Calculations on a (0001) slab of Mg3YSc3 (P6_3/m, No. 176) (13.1 Å film) with r2SCAN+D3(BJ)-ATM yield a N(E) within ~0.2 eV of EF of 1.572 states/eV per atom.
With HISS, we obtain for the (010) surface of Ti2VSi3 (Amm2) (3.7 Å film) a calculated band gap Eg of 0.0 eV.
With GGA-PBEsol, we obtain for a (110) slab of Cr3Si4 (I4/mmm, No. 139) (6.4 Å film) an E_vac − EF of 4.6 eV.
With r2SCAN+D3(BJ), we obtain for ZrTi2Sn2Se10 (C2/m, No. 12) a formation energy from the elements of -1.0 eV/atom.
With GGA-PBEsol, we obtain for a (100) slab of BaMgSnAs2 (Cmc2_1, No. 36) (4.5 Å film) an ionization potential (IP) of 3.5 eV.
With vdW-DF-cx, we obtain for Co2NiPd2Si10 (Immm, No. 71) a N(E) within ~0.4 eV of EF of 0.221 states/eV per atom.
Calculations on the neutral point defect Ge_V in TaVGe (P4/nmm, No. 129) (24-atom cell, from the pure elements) with r²SCAN yield an E_f of 1.7 eV.
Calculations on the point defect Zn_Cu in ZrCuSiP (P4/nmm, No. 129) (1 in 8) with GGA-PBEsol yield a N(E) within ~0.4 eV of EF of 0.236 states/eV per atom.
Calculations on a neutral Ni vacancy in MgNiSi (I4/mmm) (30-atom cell, from the pure elements) with DFT-LDA (remark: doubtful: it includes the strain energy of another functional's geometry) yield an E_f of 1.3 eV.
With rVV10, we obtain for a sheet of W3Mo2S5Se5 (Cm) (1 layer) a cleavage energy of 0.5 J/m².
Calculations on Be3Mn4Si3O12Se (P-43n, No. 218) with r²SCAN (remark: not the ground state) yield a ν (Hill average) of 0.335, a speed of sound (longitudinal, polycrystalline) of 7.330 km s⁻¹, a transverse sound velocity vt of the polycrystalline aggregate of 3.651 km s⁻¹ and a Debye temperature derived from elastic moduli of 524.5 K.
With HSE, we obtain for a thin film exposing the (010) face of ZrTaC2 (about 9 Å thick, with Mo for the outermost Ta) (remark: doubtful: this k-mesh is coarse for a metal) an E_vac − EF of 3.5 eV.
With SOGGA, we obtain for a (11-20) slab of CsYCdBr6 (P312, No. 149) (3.6 Å film) an ionization potential (IP) of 6.4 eV.
With r²SCAN, we obtain for the point defect Cu_Zn in Ag2ZnSiO4 (Pc, No. 7) (1 in 4) a cell parameter a of 5.535 Å, a length of lattice vector b of 5.452 Å, a lattice parameter c of 8.687 Å, a mean distance between the dopant and its 4 nearest neighbours of 1.970 Å and a volumetric strain based on volume per atom of -0.339 %.
Calculations on the point defect Ni_Zn in zinc blende ZnS (F-43m, No. 216) (1 in 16) with r2SCAN+rVV10 (remark: doubtful: the run may have ended in a false, metastable or unconverged electronic or spin state) yield an energy of substitution of 1.9 eV.
With MACE-MPA-0 (machine-learned potential), we obtain for CoCuAl5 (R3m, No. 160) a Voigt–Reuss–Hill shear modulus of 36.18 GPa, an isotropic Young's modulus in the Voigt–Reuss–Hill (VRH) scheme of 96.49 GPa, a C11 of 132.4 GPa, a C12 of 75.17 GPa, a C13 of 68.25 GPa and a C33 of 189.0 GPa.
Calculations on the (100) surface of La3PAs2 (Immm) (8.6 Å film) with r²SCAN yield a surface formation energy of 1.2 J/m².
With GGA-PBEsol, we obtain for a (010) slab of MoPd2Ge3 (Pmc2_1, No. 26) (9.3 Å film) a surface formation energy of 2.4 J/m².
With vdW-DF-cx, we obtain for Heusler FeCo2Ge (Fm-3m, No. 225) (remark: doubtful) a near-EF spin polarization of -67.23 %.
With HSE, we obtain for Ca2Cr3O8 (C2/m) (remark: doubtful) a calculated band gap Eg of 1.5 eV.
Calculations on the neutral point defect V_Se in Ag2HgSe2 (C2/m, No. 12) (35-atom cell) with HSE yield a calculated largest energy gap near the Fermi level of 1.688 eV and a calculated energy gap between occupied and unoccupied states of 1.688 eV.
With GGA-PBEsol, we obtain for NbMo2Si6 (C222, No. 21) a N(E) within ~0.4 eV of EF of 0.271 states/eV per atom.
Calculations on the point defect Zn_Cu (7-fold site) in YCu3P2 (P-3m1, No. 164) (8.33% Zn) with r²SCAN (remark: doubtful: the cells may differ in a second way, such as a distortion that only some of them made, so their differences needn't come from the stated change) yield a N(E) within ~0.4 eV of EF of 0.193 states/eV per atom.
With HSE, we obtain for the neutral point defect Al_Hf in Hf2AlN MAX phase (P6_3/mmc, No. 194) (32-atom cell, from the pure elements) (remark: doubtful: it includes the strain energy of another functional's geometry) an E_f of 2.3 eV.
Calculations on the point defect Ba_Sr in CrB-type strontium monogermanide (1 in 16) with r²SCAN yield an energy of substitution of 0.1 eV.
With HSE, we obtain for Ge substituting for As (site 5 of 8) in InGa3Al4As8 (Cm) (1 in 24) (remark: doubtful: it includes the strain energy of another functional's geometry) an energy of substitution of 2.3 eV.
With r²SCAN, we obtain for BaPd2SnSb (P2_1/m, No. 11) a minimum interatomic distance of 2.682 Å.
With r²SCAN, we obtain for a neutral Ba vacancy (9-fold site) in Ba2As (Pnma) (24-atom cell) a mean radial shift ⟨Δr⟩ of the defect's first neighbours (negative if inward) of -0.097 Å and a displacement d_max of the most displaced host atom of 0.656 Å.
With MVS, we obtain for a (11-20) slab of InAlAsSb (R3m, No. 160) (10.8 Å film) an EA of 4.1 eV.
Calculations on CaP2N4 (Cc, No. 9) with r²SCAN yield a cell parameter a of 6.896 Å, a length of lattice vector b of 11.50 Å and a lattice parameter c of 5.325 Å.
With GGA-PBEsol, we obtain for the (010) surface of ScTiGe4 (Amm2) (5.6 Å film) an E_vac − EF of 4.3 eV.
With optPBE-vdW, we obtain for the point defect La_Sr in SrPt4P6 (C2/c, No. 15) (1 in 4) an energy of substitution of -0.3 eV.